Simulation summary

## Mo [Im-3m], step along [001] on the (110) surface, unreconstructed, one layer high
RPBE on rescaled PBEsol geometries results
remark: the same calculation in r2SCAN+rVV10 missed its lab check
step energy ratio β/β_[1-11] (per unit length): 1.33
formation energy per unit step length extrapolated to the non-interacting step limit from terrace widths between 4.4 and 13.3 Å: 191.1 meV/Å

## iridium (Ir) [Fm-3m], step running along the [010] direction on the (100) facet, not reconstructed, height of one monolayer
LDA on rescaled PBEsol geometries results
remark: the same calculation in r2SCAN+rVV10 missed its lab check; not converged with the slab's thickness or the k-mesh
step energy ratio β/β_[011] (per unit length): 1.79

## aluminium (Al) [Fm-3m], close-packed step with a triangular microfacet (type B) between (111) terraces, not reconstructed, height of one monolayer
LDA on rescaled PBEsol geometries results
remark: the same calculation in r2SCAN+rVV10 missed its lab check; not converged with the slab's thickness or the k-mesh; not resolved from 1
ratio of step energies (this one's per length to that of the A step (close-packed, with a square microfacet)): 1.04